Computed values

| Crystal | Symmetry | Case | Method | Remark | Result |
|---|---|---|---|---|---|
| tetragonal Ba3Sn2 | No. 96 | (1 0 2) slab | r2SCAN+rVV10 | - | surface energy 0.60 J/m2 |
| orthorhombic CaPtIn2 | No. 63 | (1 3 0) slab | DFT-r2SCAN | - | surface energy 0.87 J/m2 |
| monoclinic SnTaO3 | No. 5 | - | DFT-r2SCAN | without scattering by electrons | lattice thermal conductivity along a at 300 K by the Boltzmann equation in r2SCAN 3.81 W/(m K); lattice thermal conductivity along b at 300 K by the Boltzmann equation in r2SCAN 3.95 W/(m K); lattice thermal conductivity along c at 300 K by the Boltzmann equation in r2SCAN 2.23 W/(m K); mean lattice thermal conductivity with one isotope of each element at 300 K by the Boltzmann equation in r2SCAN 3.33 W/(m K); lattice thermal conductivity in its best direction at 300 K by the Boltzmann equation in r2SCAN 3.95 W/(m K) |
| tetragonal Mg2CdZnSe4 | No. 121 | - | r2SCANh | - | formation energy -1.18 eV/atom |
| tetragonal ordered CdTe0.2S0.8 | No. 119 | - | AMSET without the carriers' screening of phonons (r2SCAN's bands fitted to HSE06's, with spin-orbit coupling) | - | mobility of electrons at 600 K by AMSET 102 cm²/(V s); peak power factor with electrons at 600 K by AMSET 3.6 μW/(cm K²); Seebeck coefficient with 10¹⁹ electrons per cm³ at 600 K by AMSET -166 μV/K; peak figure of merit with electrons at 600 K for an assumed lattice 0.18; mobility of electrons at 600 K by AMSET along the second-best axis 103 cm²/(V s); rate at which polar phonons scatter electrons in the pure crystal at 600 K 96.7 per ps |
| BaSrMgWO6 | F-43m | (110) surface | DFT-r2SCAN | - | surface energy 1.18 J/m2 |
| chalcopyrite BeGeAs2 | - | - | DFT-r2SCAN | - | volume 19.8 Å³/atom |
| cubic Mg2Ge3O8 | No. 212 | - | G0W0@r2SCAN | - | complexity factor of the holes by G0W0 0.8; hole mass by G0W0, in the lightest direction 17.34 mₑ; hole mass by G0W0, in the heaviest direction 17.34 mₑ; assured complexity factor of the holes by G0W0 0.8; assured density-of-states mass of the holes by G0W0 12.54 mₑ |
| orthorhombic Ru2Si | No. 62 | - | DFT-r2SCAN | - | bulk modulus 281 GPa |
| Co4Ni3 | R3 | - | r2SCAN+rVV10 | - | shear modulus 103 GPa; Young's modulus 268 GPa |
| orthorhombic Ho4PtSi3 | No. 25 | - | DFT-r2SCAN | 4f moments left out | net magnetic moment 0.00 μB/atom |
| orthorhombic Sm3Ir3Zn | No. 63 | - | DFT-r2SCAN | - | spread of the superconducting gap over the Fermi surface in r2SCAN 65 %; coherence length without defects in r2SCAN 91 nm; London penetration depth without defects in r2SCAN 93 nm; product of λ and the phonons' mean square energy in r2SCAN 80 meV²; logarithmic mean energy of the phonons that couple 9.1 meV |
| tetragonal CaFeO4 | No. 88 | - | DFT-r2SCAN | - | net magnetic moment 0.00 μB/atom |
| orthorhombic La4P3Se | No. 65 | - | r2SCAN+rVV10 | - | density 5.44 g/cm³; energy above competing phases 0 meV/atom; cohesive energy 5.77 eV/atom; states at Fermi level 0.25 per eV per atom |
| cubic Sc3ZrN3 | No. 217 | - | DFT-r2SCAN | - | bulk modulus 165 GPa |
| tetragonal MgPd | No. 123 | - | DFT-r2SCAN | - | product of λ and the phonons' mean square energy in r2SCAN 75 meV²; logarithmic mean energy of the phonons that couple in r2SCAN 10.7 meV; thermodynamic critical field at 0 K 0 mT |
| In3SbTe3 | Cm | (511) surface | r2SCAN+rVV10 | - | surface energy 0.47 J/m2 |
| monoclinic Ag2HgGeSeS3 | No. 8 | - | HSE06, with r2SCAN's spin-orbit correction | - | calculated band gap in the photodiode 1.10 eV |
| CuBe2GaTe4 | I-42m | - | DFT-r2SCAN | - | lattice thermal conductivity along a at 300 K by the Boltzmann equation in r2SCAN 20.95 W/(m K); lattice thermal conductivity along b at 300 K by the Boltzmann equation in r2SCAN 20.95 W/(m K); lattice thermal conductivity along c at 300 K by the Boltzmann equation in r2SCAN 17.53 W/(m K); free path beyond which half of the heat is carried at 300 K by the Boltzmann equation in r2SCAN 157.6 nm; mean lattice thermal conductivity with one isotope of each element at 300 K by the Boltzmann equation in r2SCAN 21.00 W/(m K); share of the heat-carrying phonons' scattering that is by four-phonon collisions at 300 K by the Boltzmann equation in r2SCAN 10.4 % |
| CsNb4O5F | P4/mmm | - | DFT-r2SCAN | - | bulk modulus 152 GPa |
| orthorhombic Ba2Pd | No. 62 | - | DFT-PBEsol | - | shear modulus 4 GPa; Young's modulus 12 GPa |
| monoclinic LiSrYS3 | No. 12 | - | DFT-r2SCAN | - | formation energy -2.24 eV/atom |
| orthorhombic Ag5Au3 | No. 65 | (1 1 0) slab | DFT-r2SCAN | - | work function 4.53 eV |
| tetragonal PdPt4 | No. 87 | - | DFT-r2SCAN | - | shear modulus 57 GPa; Young's modulus 159 GPa |
| orthorhombic LaCo5Ge3 | No. 63 | compare: mixture | RPBE | - | band gap in RPBE 0.00 eV |
| C40 VSi2 | - | - | Meep, on r2SCAN+rVV10 | - | wire-grid extinction ratio at 365 nm 36.0 dB; wire-grid transmittance at 365 nm 61 % |
| cubic ordered Hg0.25Cd0.75Te | No. 215 | - | perturbation theory (r2SCAN) | - | electronic permittivity, as AMSET was given it 8.8 |
| rhombohedral Mn2InCr3Se8 | No. 166 | - | r2SCAN, with HSE06's ε∞ | - | static dielectric constant 11.7 |
| tetragonal ordered CdSe0.5S0.5 | No. 122 | temperature: 300 | r2SCAN+rVV10 | - | lattice thermal conductivity along c at 300 K by the Boltzmann equation in r2SCAN 5.95 W/(m K) |
| hexagonal W2N | No. 194 | - | DFT-r2SCAN | - | field gradient Vzz at N 0.71 10²¹ V/m²; asymmetry η of the gradient at N 0.00; frequency of ¹⁴N's highest NQR line 0.262 MHz |
| Be3N2 | Ia-3 | (111) surface | r2SCAN+rVV10 | - | ionization energy 4.77 eV |
| GaAl2N3 | Cmc21 | - | DFT-r2SCAN | - | mean electron effective mass 0.30 m_e |